Computed values

SiH2(NEt2)2 adsorbed on bare TiN(100), adsorbed as the whole molecule, 0.56 per square nanometre by rev-vdW-DF2 → shortest bond from adsorbate Si to surface N 1.77 Å